DFT results

Crystal  Symmetry  Functional  Formation enthalpy [eV per atom]
Lu5Ge3O  I4/mcm  DFT (r2SCAN)  -1.4